{"formula": "Mg2CoO4", "sg": "Fd-3m", "xc": "DFT-r2SCAN", "largest local magnetic moment (spin contribution) [μ_B]": 3.181}
{"formula": "Hf2Zr2C3N", "sg": "R-3m", "case": "neutral native C interstitial (C_i), supercell size: 32 atoms", "xc": "DFT-PBEsol", "max. displacement of host atoms [Å]": 0.612}
{"formula": "Ti2Al2CN", "sg": "Imm2", "case": "(010) surface, 8.3 Å film", "xc": "PET-MAD-S 1.6 (machine-learned potential)", "surface energy γ [J m⁻²]": 1.48}
{"formula": "ordered Cd0.5Hg0.5Te", "sg": "R3m", "case": "(11-20) facet, 6.9-Å-thick slab", "xc": "DFT-HSE06", "electron affinity [eV]": 3.74}
{"formula": "NbSiAs", "sg": "P4/nmm", "xc": "MACE-MPA-0 (machine-learned potential)", "E_f [eV per atom]": -0.61}
{"formula": "Cs4BiNbBr3Cl9", "sg": "Cm", "xc": "DFT-PBE", "ρ [g/cm³]": 3.319, "average nearest-neighbour interatomic distance [Å]": 2.799, "unit-cell edge length a [Å]": 13.58, "lattice parameter b [Å]": 7.841, "length of lattice vector c [Å]": 13.83, "conventional unit cell angle β [deg]": 108.9}
{"formula": "InGa2Al2As5", "sg": "Cm", "case": "(0 1 0) facet, 6.2-Å-thick slab", "xc": "DFT-PBE", "VBM depth below vacuum [eV]": 5.15}
{"formula": "VAu4", "sg": "I4/m", "case": "(1 1 0) facet, 9.2-Å-thick slab", "xc": "DFT-PBEsol", "density of states N(E) averaged over approximately E_F ± 0.2 eV [states/eV per atom]": 0.928, "degree of spin polarisation around E_F [%]": 67.35, "largest local magnetic moment (spin contribution) [μ_B]": 2.403}
{"formula": "Cu2InScO4", "sg": "P-3m1", "case": "(11-20) facet, 6.5-Å-thick slab", "xc": "DFT-PBEsol", "electron affinity [eV]": 3.95}
{"formula": "ordered In0.5Ga0.5Te", "sg": "R-3m", "case": "neutral native In interstitial (In_i), 28-site supercell, all Δμ = 0 relative to the elemental phases", "xc": "MS2", "remark": "doubtful: it includes the strain energy of another functional's geometry", "defect formation enthalpy ΔH_f [eV]": 1.71}
{"formula": "Ba4Pd8PN3Sb4", "sg": "I4mm", "xc": "DFT-PBEsol", "mean atomic volume [Å³/atom]": 21.1}
{"formula": "ordered Ge0.5Si0.5O2", "sg": "Cmmm", "case": "neutral native O interstitial (O_i), 24-atom supercell at +2% (001) epitaxial strain, {001} in tetragonal indexing", "xc": "DFT-PBEsol", "calculated widest band gap in the vicinity of the Fermi level [eV]": 2.738, "calculated HOMO-LUMO gap [eV]": 2.738}
{"formula": "rutile titanium dioxide", "case": "H substituting for O (H_O), 1 in every 16 substituted", "xc": "r2SCAN+D3(BJ)-ATM", "total magnetic moment per cell [μ_B]": 0.983, "largest local magnetic moment (spin contribution) [μ_B]": 0.168}
{"formula": "MnCr2O4 (manganese chromite)", "sg": "F-43m", "case": "Sn substituting for Cr (Sn_Cr), 1 in every 8 substituted", "xc": "DFT-PBE", "remark": "doubtful: the moment doesn't fit the electron count, so bands are partly filled on this k-mesh", "total magnetic moment per cell [μ_B]": 20.42, "largest local magnetic moment (spin contribution) [μ_B]": 4.452}
{"formula": "defect chalcopyrite CdGa2Se4", "sg": "I-4", "case": "Tl substituting for Cd, 1 in 5", "xc": "DFT-PBEsol", "remark": "doubtful: the moment doesn't fit the electron count, so bands are partly filled on this k-mesh", "total magnetic moment per cell [μ_B]": 0.819, "largest local magnetic moment (spin contribution) [μ_B]": 0.117}
{"formula": "HfZrCl8", "sg": "P2", "xc": "PBE+D3(BJ)", "remark": "doubtful", "electron band mass [m_0]": 6.75}
{"formula": "Ta4C3", "sg": "R3m", "case": "neutral Ta vacancy (V_Ta) (site 2 of 4), supercell size: 28 atoms", "xc": "DFT-PBE", "density of states N(E) averaged over approximately E_F ± 0.4 eV [states/eV per atom]": 0.436}
{"formula": "InGaO3", "sg": "Cm", "experimental value": "InGaO3 (β-Ga2O3 type, C2/m): band gap 3.3 eV (approximate)", "xc": "PBE0@PBE", "calculated widest band gap in the vicinity of the Fermi level [eV]": 3.444, "calculated HOMO-LUMO gap [eV]": 3.444}
{"formula": "Ga3PAsSb", "sg": "Imm2", "case": "(1 0 0) facet, 4.0-Å-thick slab", "xc": "DFT-PBE", "VBM depth below vacuum [eV]": 4.79}
{"formula": "CsCl-type potassium iodide", "experimental value": "KI (Fm-3m): formation enthalpy -327.9 kJ/mol (298 K)", "xc": "PBE+D4", "remark": "doubtful: it includes the strain energy of another functional's geometry", "E_f [eV per atom]": -1.64}
{"formula": "SrGaSiH", "sg": "P3m1", "case": "(11-20) facet, 8.4-Å-thick slab", "xc": "DFT-PBEsol", "remark": "doubtful: it includes the strain energy of another functional's geometry", "surface energy γ [J m⁻²]": 0.94}
{"formula": "Ga2Se3 (gallium(III) selenide)", "sg": "P6122", "case": "(0001) facet, 16.0-Å-thick slab", "xc": "CHGNet 0.3.0+D3(BJ) (machine-learned potential)", "surface energy γ [J m⁻²]": 0.19}
{"formula": "ScTaB4", "sg": "Pmmm", "case": "Nb substituting for Sc, 1 in 4", "xc": "MACE-MPA-0 (machine-learned potential)", "energy of substitution [eV]": 0.67}
{"formula": "Nb2CS2", "sg": "R-3m", "case": "P substituting for S, 1 in 14", "xc": "DFT (LDA)", "density of states N(E) averaged over approximately E_F ± 0.4 eV [states/eV per atom]": 0.296}